Calculated properties

ZrCl4 adsorbed on Si(110), with one H on each top Si atom (coverage 0.80 per nm², intact) was studied in r²SCAN+rVV10, where its E_def(surface) equals 0.01 eV, its adsorbate deformation energy equals 0.02 eV, its adsorbate-surface interaction energy E_int at the adsorbed geometry equals -0.41 eV, its nonlocal dispersion contribution to the adsorption energy equals -0.27 eV, its ΔZPE of adsorption equals 0.01 eV and its highest harmonic wavenumber of the adsorbate equals 420 cm^-1.

SiCl4 adsorbed on α-cristobalite SiO2(101) with 4.9 single silanols per nm² (coverage 0.61 per nm², intact) was studied in r²SCAN+rVV10, where its E_def(surface) equals 0.00 eV, its adsorbate deformation energy equals 0.00 eV, its adsorbate-surface interaction energy E_int at the adsorbed geometry equals -0.42 eV, its nonlocal dispersion contribution to the adsorption energy equals -0.27 eV, its ΔZPE of adsorption equals 0.01 eV and its highest harmonic wavenumber of the adsorbate equals 611 cm^-1.

Within r²SCAN+rVV10, InMe3 adsorbed on amorphous Al2O3 with 7.2 F per nm² (not dissociated, surface concentration 0.90E14 cm-2) (remark: one small patch, and a learned potential made the glass; the surface is metastable, as it has a lower form; at best metastable, as a reacted form is lower in r2SCAN+rVV10; a bond of the surface opens) is found to have an E_def(surface) of 1.66 eV, an adsorbate deformation energy of 1.39 eV, an adsorbate-surface interaction energy E_int at the adsorbed geometry of -4.06 eV and a nonlocal dispersion contribution to the adsorption energy of -0.31 eV.

SiMe3Cl adsorbed on bare monoclinic HfO2(001) (not dissociated, surface concentration 0.95E14 cm-2) was studied in r²SCAN+rVV10 (remark: the surface is metastable, as it has a lower form; at best metastable, as a reacted form is lower in r2SCAN+rVV10; a bond of the surface opens), where its E_def(surface) equals 0.29 eV, its adsorbate deformation energy equals 0.14 eV, its adsorbate-surface interaction energy E_int at the adsorbed geometry equals -1.82 eV and its nonlocal dispersion contribution to the adsorption energy equals -0.41 eV.

octafluorocyclobutane adsorbed on bare TiN(100) (not dissociated, surface concentration 0.86E14 cm-2) was studied in r²SCAN+rVV10 (remark: at best metastable, as a reacted form is lower in r2SCAN+rVV10), where its E_def(surface) equals 0.00 eV, its adsorbate deformation energy equals 0.02 eV, its adsorbate-surface interaction energy E_int at the adsorbed geometry equals -0.53 eV and its nonlocal dispersion contribution to the adsorption energy equals -0.36 eV.

RuCp2 adsorbed on fluorinated rutile TiO2(110), with 5.2 terminal F and 5.2 bridging F per nm² (not dissociated, surface concentration 0.87E14 cm-2) was studied in r²SCAN+rVV10 (remark: the gap nearly closes, so it's sensitive to the cell and method; the surface is metastable, as it has a lower form), where its E_def(surface) equals 0.19 eV, its adsorbate deformation energy equals 0.02 eV, its adsorbate-surface interaction energy E_int at the adsorbed geometry equals -1.23 eV and its nonlocal dispersion contribution to the adsorption energy equals -0.43 eV.

AlMe3 adsorbed on bare β-Si3N4(0001) (not dissociated, surface concentration 0.67E14 cm-2) was studied in r²SCAN+rVV10 (remark: the surface is metastable, as it has a lower form; at best metastable, as a reacted form is lower in r2SCAN+rVV10), where its E_def(surface) equals 1.16 eV, its adsorbate deformation energy equals 2.57 eV, its adsorbate-surface interaction energy E_int at the adsorbed geometry equals -6.71 eV and its nonlocal dispersion contribution to the adsorption energy equals -0.41 eV.